Relaxed structures from a DFT study of randomly placed Sn atoms on Mo sites in Mo (Im-3m); 6.0 per 100 lattice sites

They can include metastable forms, forms that only their symmetry keeps from distorting, and reference structures, such as a clean host or a free molecule. Many lattices were held, and may come from another functional. Learned potentials proposed many of the starting structures, and made any amorphous part.

A periodic cell (188 Mo and 12 Sn atoms), relaxed in PBEsol with the lattice free:
200
Lattice="-3.1422 -6.2815 -12.553 3.1393 -12.5506 6.2711 -14.1234 -1.5685 4.7023" pbc="T T T"
Mo -4.709 -7.872 -10.969
Mo -6.324 -9.384 -9.378
Mo -6.24 -6.329 -9.365
Mo -3.134 -6.281 -9.415
Mo -3.102 -9.384 -9.343
Mo -10.978 -7.85 -7.858
Mo -1.529 -14.079 -7.784
Mo -7.863 -10.991 -7.831
Mo -4.699 -10.964 -7.845
Mo -1.558 -10.982 -7.821
Mo -14.122 -7.864 -7.84
Mo -7.843 -7.872 -7.831
Mo -4.705 -7.826 -7.829
Mo -1.574 -7.846 -7.832
Mo -4.708 -4.701 -7.84
Mo -6.293 -15.693 -6.271
Mo -3.098 -15.663 -6.333
Mo -3.134 -12.536 -6.273
Mo -9.415 -9.413 -6.268
Mo -6.29 -9.404 -6.279
Mo -3.143 -9.418 -6.252
Mo -12.607 -6.315 -6.32
Mo -9.376 -6.319 -6.293
Mo -6.273 -6.291 -6.264
Mo -3.141 -6.287 -6.292
Mo -12.542 -12.618 -6.249
Mo -9.467 -12.506 -6.237
Mo -6.252 -12.501 -6.224
Mo -15.719 -9.36 -6.233
Mo -12.514 -9.399 -6.228
Mo -7.833 -17.275 -4.686
Sn -4.716 -17.3 -4.724
Mo -1.582 -17.29 -4.711
Mo -14.104 -14.114 -4.714
Mo -10.993 -14.113 -4.698
Mo -7.86 -14.115 -4.728
Mo -4.716 -14.146 -4.704
Mo -1.565 -14.125 -4.697
Mo -14.104 -10.985 -4.725
Mo -10.975 -10.971 -4.709
Mo -7.845 -10.968 -4.698
Mo -4.707 -10.995 -4.72
Mo -1.584 -10.984 -4.727
Mo -7.84 -7.851 -4.727
Mo -4.717 -7.856 -4.713
Mo -1.567 -7.867 -4.728
Mo -14.134 -7.841 -4.695
Mo -10.983 -7.844 -4.733
Mo -7.851 -4.714 -4.736
Mo -4.727 -4.726 -4.72
Mo -1.554 -4.726 -4.706
Mo -3.159 -15.706 -3.166
Mo 0.045 -15.749 -3.195
Mo -3.187 -12.504 -3.191
Mo 0.038 -12.518 -3.194
Mo -6.269 -9.414 -3.162
Mo -6.271 -6.275 -3.154
Mo -3.19 -6.319 -3.194
Mo -3.188 -3.086 -3.176
Mo -6.339 -18.875 -3.098
Mo -9.423 -18.817 -3.149
Mo -12.545 -15.674 -3.131
Mo -9.424 -15.699 -3.137
Mo -6.331 -15.663 -3.109
Mo -12.561 -12.553 -3.144
Mo -9.422 -12.581 -3.145
Mo -6.286 -12.555 -3.139
Mo -12.58 -9.419 -3.135
Mo -9.427 -9.448 -3.141
Mo -3.135 -9.402 -3.135
Mo -15.697 -6.303 -3.135
Mo -12.615 -6.323 -3.115
Mo -9.381 -6.311 -3.079
Mo -6.273 -3.135 -3.127
Mo -14.118 -20.375 -1.558
Mo -14.11 -17.262 -1.567
Mo -10.997 -17.279 -1.58
Mo -7.864 -17.262 -1.553
Mo -4.715 -17.283 -1.609
Sn -1.601 -14.157 -1.611
Mo -14.119 -14.121 -1.583
Mo -10.99 -14.143 -1.586
Mo -7.837 -14.126 -1.599
Mo -4.704 -14.125 -1.573
Mo -14.136 -10.985 -1.589
Mo -11.024 -11.048 -1.63
Mo -7.799 -11.04 -1.614
Mo -4.715 -10.979 -1.58
Mo -1.611 -10.924 -1.616
Mo -11.06 -7.859 -1.648
Mo -7.764 -7.853 -1.644
Mo -4.699 -7.855 -1.562
Mo -14.142 -7.85 -1.581
Mo -1.567 -7.84 -1.595
Mo -14.131 -4.724 -1.582
Mo -11.034 -4.669 -1.619
Mo -7.789 -4.662 -1.61
Mo -4.697 -4.704 -1.59
Sn -1.573 -4.705 -1.614
Mo -1.575 -1.593 -1.568
Mo -9.459 -15.641 -0.051
Mo -12.584 -18.823 -0.019
Mo -12.553 -15.697 -0.02
Mo -6.253 -15.65 -0.045
Mo -3.179 -15.741 0.039
Mo 0.034 -15.74 0.017
Mo -12.571 -12.569 -0.019
Mo -6.28 -12.566 -0.008
Mo -9.429 -12.544 0
Mo -3.194 -12.508 0.021
Sn -9.407 -9.454 -0.016
Mo -12.549 -9.433 -0.004
Mo -6.277 -9.432 -0.018
Mo -3.165 -9.407 -0.017
Mo -0.004 -9.438 0.01
Mo 0.067 -6.364 -0.025
Mo -12.54 -6.255 -0.022
Mo -6.296 -6.268 -0.019
Mo -3.228 -6.344 -0.023
Sn -9.412 -6.243 -0.009
Mo -9.415 -3.146 -0.005
Mo -6.288 -3.129 -0.005
Mo -3.217 -3.084 0.001
Mo 0.073 -3.054 -0.004
Sn 0.053 -12.488 0.054
Mo -10.982 -14.12 1.538
Mo -7.846 -14.145 1.545
Mo -4.722 -10.988 1.549
Mo -14.103 -7.896 1.499
Mo -1.6 -7.788 1.532
Mo -14.085 -4.684 1.494
Mo -10.969 -17.251 1.555
Sn -7.848 -17.265 1.564
Mo -1.611 -14.151 1.588
Mo 1.61 -14.161 1.602
Mo -4.718 -14.113 1.575
Mo -7.807 -11.055 1.592
Mo -14.122 -10.973 1.564
Mo -11.016 -11.038 1.582
Mo -1.659 -10.964 1.575
Mo -11.049 -7.859 1.631
Mo -7.774 -7.854 1.624
Mo -4.697 -7.847 1.574
Mo -11.014 -4.666 1.604
Mo -7.781 -4.664 1.595
Mo -4.685 -4.684 1.573
Sn -1.55 -4.704 1.588
Mo -7.85 -1.576 1.565
Mo -4.722 -1.552 1.571
Mo -12.53 -15.733 3.087
Mo -6.231 -15.645 3.146
Mo -9.401 -12.559 3.147
Mo -6.266 -12.559 3.124
Mo -3.165 -12.565 3.135
Mo -12.518 -12.504 3.081
Mo -0.007 -12.528 3.122
Mo -6.305 -9.456 3.097
Mo -12.559 -9.419 3.13
Mo -9.431 -9.42 3.108
Mo -3.111 -9.45 3.091
Mo -12.601 -6.325 3.098
Mo -9.388 -6.292 3.077
Mo -3.149 -6.262 3.141
Mo -6.312 -6.233 3.103
Mo -12.594 -3.095 3.103
Mo -9.372 -3.08 3.114
Mo -6.277 -3.132 3.138
Mo -9.462 -15.663 3.151
Sn 0 -9.397 3.152
Mo 0.052 -6.326 3.182
Mo -11.022 -14.16 4.661
Mo -7.798 -14.139 4.658
Mo -4.691 -14.105 4.703
Mo -1.581 -14.129 4.693
Mo -4.712 -10.979 4.692
Mo -10.994 -10.914 4.655
Mo -7.811 -10.949 4.664
Mo -10.954 -7.821 4.71
Mo -7.822 -7.844 4.722
Sn -4.73 -7.838 4.71
Sn -10.991 -4.708 4.704
Mo -7.861 -4.696 4.716
Mo -1.596 -11.031 4.763
Mo 1.609 -11.034 4.756
Mo -1.635 -7.805 4.755
Mo -3.191 -12.603 6.235
Mo 0.055 -12.592 6.225
Mo -12.507 -9.365 6.233
Mo -9.416 -15.666 6.257
Mo -6.299 -12.574 6.26
Mo -12.43 -12.507 6.294
Sn -9.414 -12.544 6.271
Mo -9.413 -9.428 6.252
Mo -6.325 -9.446 6.316
Mo -12.599 -6.299 6.332
Mo -11.004 -14.158 7.885
Mo -7.799 -14.13 7.87
Mo -11.011 -10.936 7.89
Mo -7.804 -10.933 7.878
Mo -9.41 -12.545 9.414

A periodic cell (188 Mo and 12 Sn atoms), relaxed in PBEsol with the lattice free:
200
Lattice="0.0019 -6.2621 -12.5659 -12.5496 -6.2795 3.1521 -6.2689 12.5513 -6.2956" pbc="T T T"
Mo -6.27 6.248 -18.796
Mo -7.826 4.707 -17.252
Sn -12.537 0.006 -15.654
Mo -9.4 -0.021 -15.694
Mo -6.276 0.035 -15.703
Mo -9.333 3.086 -15.652
Mo -6.237 3.146 -15.703
Mo -6.261 6.283 -15.713
Mo -15.623 -0.027 -15.628
Mo -12.565 3.083 -15.64
Mo -4.693 -1.555 -14.151
Mo -17.267 -1.569 -14.113
Mo -14.155 -1.612 -14.067
Mo -10.927 -1.593 -14.074
Mo -7.83 -1.514 -14.139
Mo -17.253 1.582 -14.106
Mo -14.144 1.612 -14.06
Mo -10.924 1.601 -14.055
Mo -7.814 1.581 -14.129
Mo -4.698 1.564 -14.134
Mo -10.969 4.715 -14.133
Mo -7.823 4.713 -14.128
Mo -15.686 -6.244 -12.551
Mo -15.671 -3.135 -12.557
Mo -9.392 0.005 -12.554
Mo -6.261 0.017 -12.559
Mo -3.125 0.03 -12.569
Mo -15.679 3.147 -12.554
Mo -6.273 3.136 -12.574
Mo -6.301 6.23 -12.63
Mo -9.405 6.272 -12.573
Sn -6.381 -6.252 -12.547
Mo -3.094 -6.251 -12.528
Mo -12.588 -6.23 -12.506
Mo -9.388 -6.215 -12.519
Mo -12.532 -3.133 -12.541
Mo -9.417 -3.102 -12.548
Mo -6.309 -3.067 -12.527
Mo -3.099 -3.054 -12.533
Mo -15.689 -0.008 -12.537
Mo -12.542 0.008 -12.55
Mo -9.399 3.141 -12.542
Mo -12.541 3.156 -12.544
Mo -7.798 7.798 -11.068
Mo -14.124 -7.804 -10.975
Mo -10.991 -7.845 -10.973
Mo -14.119 -4.689 -10.988
Mo -10.994 -4.698 -10.975
Mo -1.557 -4.691 -10.973
Mo -4.669 -4.642 -10.96
Mo -17.239 -1.584 -10.992
Mo -14.112 -1.565 -10.974
Mo -10.975 -1.566 -10.977
Mo -7.84 -1.546 -11
Mo -4.697 -1.53 -10.984
Mo -17.26 1.562 -10.997
Mo -14.1 1.572 -10.989
Mo -10.965 1.573 -10.974
Mo -7.835 1.568 -11.014
Mo -4.701 1.586 -11.009
Mo -14.112 4.717 -11.015
Mo -10.976 4.697 -11.024
Mo -7.854 4.692 -11.004
Mo -4.702 4.723 -10.999
Mo -7.881 -7.868 -10.911
Sn -4.659 -7.903 -10.927
Mo -7.902 -4.644 -10.919
Mo -15.638 -0.035 -9.47
Mo -6.314 3.09 -9.472
Mo -15.635 3.172 -9.482
Mo -12.546 -6.262 -9.405
Mo -9.425 -6.252 -9.4
Mo -6.313 -6.245 -9.37
Mo -3.086 -6.228 -9.356
Mo -15.683 -3.134 -9.432
Mo -12.542 -3.132 -9.418
Mo -9.411 -3.124 -9.423
Mo -6.274 -3.109 -9.407
Mo -3.136 -3.12 -9.419
Mo -12.538 -0.001 -9.43
Mo -9.414 0.014 -9.416
Mo -6.28 0 -9.431
Mo -3.15 -0.002 -9.45
Mo -12.522 3.129 -9.442
Mo -9.407 3.152 -9.431
Mo -12.561 6.273 -9.43
Mo -9.427 6.289 -9.444
Mo -6.364 6.274 -9.448
Mo -6.325 9.469 -9.388
Mo -12.573 -9.362 -9.349
Mo -9.374 -9.333 -9.329
Mo -14.116 -4.714 -7.86
Mo -10.98 -4.69 -7.857
Mo -4.707 -4.7 -7.862
Mo -1.577 -4.7 -7.872
Mo -14.095 -1.577 -7.859
Mo -10.984 -1.556 -7.862
Mo -7.837 -1.569 -7.879
Mo -4.708 -1.556 -7.875
Mo -1.572 -1.555 -7.9
Sn -17.258 1.57 -7.858
Mo -14.113 1.564 -7.85
Mo -10.99 1.562 -7.867
Mo -7.851 1.57 -7.887
Mo -4.699 1.582 -7.863
Mo -17.228 4.646 -7.911
Mo -14.149 4.667 -7.93
Mo -10.922 4.658 -7.917
Mo -7.818 4.706 -7.858
Sn -4.702 4.726 -7.879
Mo -10.965 7.834 -7.892
Mo -14.116 -7.834 -7.848
Mo -10.991 -7.817 -7.834
Mo -7.853 -7.831 -7.817
Mo -7.845 -4.706 -7.833
Mo -7.804 7.814 -7.809
Mo -0.022 -3.107 -6.352
Mo -12.553 -9.401 -6.274
Mo -12.546 -6.256 -6.262
Mo -9.405 -6.275 -6.277
Mo -6.263 -6.261 -6.27
Mo -15.637 -3.183 -6.326
Mo -12.54 -3.124 -6.302
Mo -9.418 -3.145 -6.307
Mo -6.287 -3.128 -6.303
Mo -3.164 -3.134 -6.308
Mo -15.574 0.002 -6.289
Mo -12.525 0.018 -6.309
Mo -9.397 0.009 -6.294
Mo -6.266 -0.001 -6.319
Mo -3.151 0.01 -6.338
Mo -9.41 3.145 -6.294
Mo -6.306 3.107 -6.276
Mo -3.104 3.107 -6.273
Mo -12.544 3.15 -6.304
Mo -15.63 6.24 -6.335
Sn -12.549 6.257 -6.31
Mo -9.427 6.267 -6.294
Mo -9.354 9.358 -6.324
Mo -6.255 9.403 -6.261
Mo -15.658 3.159 -6.238
Mo -6.323 6.313 -6.24
Mo -1.594 -1.563 -4.851
Mo -4.738 -4.745 -4.775
Mo -11.035 -1.598 -4.774
Mo -7.802 -1.6 -4.794
Mo -4.75 -1.536 -4.781
Mo -11.011 1.604 -4.773
Mo -7.801 1.633 -4.797
Mo -1.621 1.6 -4.781
Mo -10.981 -7.833 -4.72
Mo -14.108 -4.708 -4.731
Mo -10.982 -4.718 -4.743
Mo -7.849 -4.712 -4.726
Mo -14.139 -1.568 -4.715
Mo -17.232 1.557 -4.713
Mo -14.1 1.565 -4.699
Mo -4.709 1.568 -4.72
Mo -14.165 4.621 -4.703
Mo -17.227 4.66 -4.667
Mo -10.891 4.655 -4.709
Mo -7.825 4.726 -4.716
Mo -4.677 4.717 -4.741
Mo -7.814 7.836 -4.697
Mo -14.192 7.877 -4.702
Mo -10.908 7.901 -4.687
Mo -4.701 7.853 -4.708
Mo -12.561 -6.28 -3.151
Mo -9.428 -6.273 -3.168
Mo -12.58 -3.188 -3.2
Mo -9.369 -3.173 -3.202
Mo -6.248 -3.146 -3.171
Sn -3.116 -3.127 -3.163
Sn -9.365 0.047 -3.202
Mo -6.311 -0.015 -3.206
Mo -3.111 -0.037 -3.211
Mo -12.572 0.051 -3.188
Mo -6.295 3.22 -3.194
Mo -3.114 3.212 -3.209
Mo -15.649 0.051 -3.094
Mo -15.69 3.126 -3.125
Mo -9.411 3.13 -3.148
Mo -12.552 3.159 -3.129
Mo -10.956 -4.688 -1.621
Mo -7.872 -4.699 -1.639
Mo -7.884 -1.655 -1.567
Mo -14.092 -1.558 -1.56
Mo -4.73 -1.54 -1.564
Mo -14.127 1.559 -1.556
Sn -4.662 1.626 -1.627
Mo -7.837 1.7 -1.594
Sn -11.027 -1.618 -1.526
Mo -1.558 -1.563 -1.465
Mo -11.02 1.609 -1.534
Mo -1.631 1.618 -1.53
Sn -12.599 -6.317 -0.035
Mo -12.645 -3.169 0.025
Mo -6.285 -3.218 -0.034
Mo -9.338 -3.142 0.026
Sn -10.927 -4.681 1.653

A periodic cell (188 Mo and 12 Sn atoms), relaxed in PBEsol with the lattice free:
200
Lattice="-0.0058 12.5623 6.2824 0.0018 6.2715 -12.5455 -15.6964 0.0049 0.0047" pbc="T T T"
Mo -14.055 7.786 -11.043
Mo -10.959 7.839 -10.976
Mo -7.852 7.831 -10.986
Mo -4.723 7.843 -10.975
Mo -1.595 7.76 -11.04
Sn -15.655 9.331 -9.452
Mo -3.139 6.247 -9.42
Mo -15.687 6.287 -9.398
Mo -12.539 6.276 -9.4
Mo -9.421 6.269 -9.408
Mo -6.285 6.265 -9.397
Mo -3.157 9.298 -9.416
Mo -12.546 9.398 -9.399
Mo -9.441 9.404 -9.402
Mo -6.34 9.375 -9.366
Mo -9.418 12.543 -9.391
Mo -6.336 12.606 -9.35
Mo -14.167 4.744 -7.867
Mo -7.88 4.675 -7.884
Mo -4.679 4.664 -7.862
Mo -10.952 4.769 -7.862
Mo -7.892 7.881 -7.865
Mo -4.684 7.869 -7.865
Mo -14.105 14.131 -7.938
Mo -10.939 14.08 -7.88
Mo -1.6 14.174 -7.861
Mo -1.569 4.719 -7.822
Mo -14.063 7.786 -7.811
Mo -1.602 7.786 -7.793
Mo -10.978 7.86 -7.842
Mo -14.018 10.952 -7.847
Mo -10.965 10.976 -7.838
Mo -7.845 10.999 -7.839
Mo -4.729 11 -7.835
Sn -1.683 10.99 -7.84
Mo -7.849 14.132 -7.834
Mo -4.742 14.154 -7.838
Mo -6.292 3.146 -6.271
Sn -12.563 3.155 -6.252
Mo -9.408 6.284 -6.259
Sn -6.28 6.278 -6.253
Mo -3.15 6.261 -6.287
Mo -0.018 6.27 -6.255
Mo -12.529 9.407 -6.263
Mo -9.431 9.423 -6.281
Mo -6.298 9.407 -6.268
Mo -6.306 12.547 -6.263
Sn -15.573 12.567 -6.259
Mo -12.554 12.576 -6.291
Mo -9.437 12.558 -6.258
Mo -15.638 15.749 -6.287
Sn -12.559 15.716 -6.276
Mo -9.442 15.711 -6.265
Mo -6.306 15.696 -6.265
Mo -3.193 15.762 -6.295
Mo -6.288 18.806 -6.254
Mo -15.683 3.13 -6.247
Mo -12.54 6.274 -6.246
Mo -15.658 9.387 -6.24
Mo -3.198 9.374 -6.224
Mo -3.264 12.58 -6.233
Mo -7.808 10.967 -4.756
Mo -7.892 4.659 -4.675
Mo -4.664 4.655 -4.651
Mo -1.553 4.706 -4.714
Mo -14.172 4.765 -4.668
Mo -10.947 4.753 -4.654
Mo -14.127 7.849 -4.701
Mo -11.003 7.846 -4.706
Mo -1.548 7.838 -4.698
Mo -7.91 7.876 -4.665
Mo -4.674 7.903 -4.652
Mo -11.015 10.933 -4.736
Mo -4.732 11.005 -4.707
Mo -1.605 10.963 -4.67
Mo -10.979 14.123 -4.701
Mo -4.715 14.145 -4.681
Mo -7.788 14.17 -4.733
Mo -1.588 17.247 -4.687
Mo -14.163 17.313 -4.659
Mo -10.946 17.313 -4.665
Mo -7.848 17.275 -4.696
Mo -4.731 17.293 -4.704
Mo -14.073 10.938 -4.632
Mo -14.11 14.149 -4.585
Sn -1.623 14.18 -4.64
Mo -6.33 3.072 -3.174
Mo -3.082 3.077 -3.184
Mo -6.372 6.276 -3.204
Mo -3.052 6.282 -3.207
Mo -6.32 9.476 -3.163
Mo -3.09 9.47 -3.162
Mo -15.695 3.14 -3.111
Mo -12.55 3.129 -3.15
Mo -9.421 3.135 -3.12
Mo -15.688 6.287 -3.133
Mo -12.558 6.288 -3.103
Mo -9.436 6.297 -3.119
Mo -15.693 9.418 -3.128
Mo -12.568 9.419 -3.136
Mo -9.443 9.434 -3.133
Mo -15.651 12.53 -3.076
Mo -12.521 12.548 -3.119
Sn -9.399 12.54 -3.125
Mo -3.21 12.542 -3.06
Mo -6.308 12.581 -3.12
Mo -12.552 15.71 -3.105
Mo -9.421 15.681 -3.123
Mo -6.297 15.706 -3.126
Mo -3.207 15.75 -3.067
Mo -15.685 15.768 -3.062
Mo -1.551 1.548 -1.585
Mo -14.125 1.568 -1.571
Mo -10.987 1.565 -1.554
Mo -7.865 1.554 -1.57
Mo -4.707 1.558 -1.577
Mo -14.178 4.672 -1.604
Mo -10.93 4.664 -1.591
Mo -7.838 4.698 -1.571
Sn -4.712 4.67 -1.606
Mo -1.576 4.694 -1.593
Mo -14.18 7.903 -1.605
Mo -10.921 7.877 -1.604
Sn -4.715 7.888 -1.56
Mo -1.581 7.864 -1.562
Mo -4.707 10.991 -1.56
Mo -14.173 14.095 -1.551
Mo -1.589 14.14 -1.559
Mo -7.833 7.854 -1.548
Mo -14.14 11.001 -1.542
Mo -11.044 10.952 -1.513
Mo -7.815 10.952 -1.504
Mo -1.562 10.997 -1.543
Mo -10.981 14.129 -1.537
Mo -4.716 14.111 -1.544
Mo -7.8 14.165 -1.516
Mo -9.412 0.016 0.003
Mo -15.681 3.131 0.006
Mo -12.546 3.139 -0.013
Mo -9.426 3.134 0.007
Mo -6.359 3.052 0.011
Mo -3.067 3.051 -0.015
Mo -15.663 6.284 0
Sn -12.545 6.293 -0.014
Mo -9.452 6.28 0.01
Mo -6.41 6.314 0.029
Mo -3.015 6.312 0.014
Mo -12.56 9.429 0.021
Mo -9.421 9.418 0.018
Mo -0.002 9.424 -0.001
Mo -3.093 9.484 0.047
Mo -9.42 12.544 0.005
Mo -0.01 12.539 0.009
Mo -12.571 12.56 0.016
Mo -6.276 12.584 0.024
Mo -3.144 12.574 0.027
Mo -9.453 15.691 0.029
Mo -3.13 15.689 0.013
Mo -6.33 9.474 0.059
Mo -14.134 4.703 1.548
Mo -1.617 4.745 1.526
Mo -10.927 4.679 1.601
Mo -7.834 4.707 1.583
Sn -4.717 4.716 1.6
Mo -4.71 7.848 1.565
Mo -14.174 7.891 1.588
Mo -10.946 7.905 1.604
Mo -7.858 7.86 1.583
Mo -1.564 7.874 1.569
Mo -14.131 10.992 1.569
Mo -10.981 11.002 1.573
Mo -7.856 10.997 1.596
Mo -4.714 10.992 1.581
Mo -1.567 11 1.584
Mo -14.175 14.092 1.628
Mo -10.952 14.101 1.639
Mo -7.843 14.11 1.579
Mo -4.715 14.107 1.564
Mo -1.585 14.123 1.557
Mo -15.673 6.325 3.097
Mo -12.535 6.28 3.1
Mo -3.156 6.402 3.143
Mo -9.414 9.434 3.142
Mo -3.142 9.443 3.139
Mo -0.013 9.442 3.115
Mo -3.141 12.548 3.149
Mo -12.558 12.56 3.144
Mo -9.421 12.57 3.139
Mo -6.294 12.551 3.143
Mo -0.005 12.564 3.142
Mo -12.555 9.436 3.157
Mo -6.284 9.434 3.16
Mo -14.171 11.049 4.658
Mo -10.934 11.029 4.661
Mo -7.829 10.992 4.723
Mo -4.713 11.004 4.708
Mo -1.589 10.997 4.709
Mo -3.151 12.549 6.276
Mo -12.558 12.564 6.28
Mo -0.017 12.566 6.267
